First-principles data

compound  space group  system  method  remark  computed band gap [eV]  experiment
Mg2Zn2SSe3  P-421m, no. 113  2/2 SL  r²SCAN50  -  5.49  -
MgCdScN  P2/m  1 + 1 superlattice  r²SCAN+D3(BJ)  -  0.00  -
GeIBr  P-3m1, no. 164  4/4 SL  rev-vdW-DF2  -  1.62  -
AlGa  Amm2, no. 38  3/3 SL  SOGGA  doubtful: it relaxed to a cell whose proportions differ from the given one's by over 8%  0.00  -
LaYOs4  Pmma, no. 51  2/2 SL  HSE  -  0.00  -
Pt2NiGa  I4/mmm, no. 139  -  HSE  -  0.00  -
TaTi  P-3m1, no. 164  2/2 SL  vdW-DF3-opt1  -  0.00  -
Ba2Sr2SbBiO  I4mm, no. 107  1/1 SL  HSE  -  1.14  -
GaBiSe  C2/m, no. 12  -  MS0  -  0.39  -
Ge2SeTe  Pm  -  HSE  -  0.21  -
Rb2HfF4Br2  C2/m, no. 12  -  M06-SX  -  6.61  -
Ti2Ru3Sb2  R3m  -  GGA-PBEsol  -  0.32  -
AlGaTe2  P4/mmm, no. 123  3/3 SL  MN15-L  -  0.00  -
Ag2AlGaO4  P-6m2  2 + 2 superlattice  HSE  -  2.38  -
Fe3AlSi2  P4/mmm, no. 123  -  HSE  -  0.00  -
YNiPtB2C  Cmmm, no. 65  2/2 SL  r²SCAN  -  0.00  -
Sb2As5P5  Pc, no. 7  2/2 SL  HSE  -  0.00  -
NbVCr4  Pmma, no. 51  2/2 SL  r²SCAN  -  0.00  -
Ba2Pt2InSnGe4  P4mm, no. 99  1/1 SL  rMGGAC  -  0.00  -
ScAlTe3  Pmm2, no. 25  2/2 SL  HSE  -  1.81  -
V3Al  Pm-3n, no. 223  -  AM05  -  0.00  band gap = 0 eV (A15, a metal, no gap)
NiPdAl  P4/mbm  1 + 1 superlattice  HSE  -  0.00  -
Ta5VPdAu  Pmm2, no. 25  3/3 SL  GGA-PBEsol  -  0.00  -
nickel(II) telluride  -  sheet, 180°-twisted bilayer, Te-on-Ni stacking  HSE06+D3(BJ)  -  0.00  -